First-principles data

NaScCuAgCl₆ [R3, No. 146] by DFT (LDA) (remark: doubtful: it includes the strain energy of another functional's geometry) => formation energy -1.50 eV/atom
Ti₃MoRu₂ [P4/mmm, No. 123] by hybrid DFT (HSE06) => calculated band gap 0.00 eV